DFT results

## AlHf (Cmcm, orthorhombic), one extra Hf atom, having taken the site of one Al, which it pushed off
PBEsol + defect scattering theory results
remark: not checked against measurements; less reliable, as a host atom has left its site; may depend on the cell's size
residual resistivity in the dilute limit (averaged over directions): 54.8 μΩ cm per at.%